formula; symmetry; system; functional; theoretical Eg [eV]; experiment
NiAg2Al4; I4mm; (100) surface, 7.1 Å film; DFT-HSE06; 0.0; -
In4GeS3; I4/mmm, no. 139; (100) slab, 5.6 Å film; DFT-HSE06; 0.0; -
Pb5CdS6; C2/m, no. 12; (010) slab, 18.5 Å film; DFT-PBEsol; 0.5; -
CdO; P63/mmc; (0001) surface, 9.5 Å film; DFT-r2SCAN; 0.8; bulk CdO (Fm-3m): optical gap 2.5 eV (direct)
MgLaPd4In2; R-3m; (11-20) surface, 11.3 Å film; HSEsol; 0.0; -
La4SnSe3; I4/mmm, no. 139; -; HISS; 0.0; -
CaWO4; I4_1/amd, no. 141; (100) slab, 7.4 Å film; DFT-r2SCAN; 5.0; -
CoSI; C2/m, no. 12; isolated sheet, 1 layer; evGW0@r2SCAN; 2.3; -